| crystal | symmetry | theory | net magnetic moment μ [μ_B/atom] |
|---|---|---|---|
| Zr3Co2Ga3 | Cmcm | r²SCAN | 0.00 |
| RhSr2F8 | #12 | r²SCAN | 0.00 |
| CrZnBiO5 | #14 | r²SCAN+U | 0.12 |
| GaLa6Sb2 | #189 | r²SCAN+rVV10 | 0.70 |
| VScNaBr6 | #163 | r²SCAN+U+rVV10 | 0.33 |
| InPtNiSc | #216 | r²SCAN | 0.00 |
| Eu(BH4)2 (europium(II) borohydride) | #60 | r²SCAN | 0.64 |
| PuAc3Rb3O8 | #166 | r²SCAN+U | 0.27 |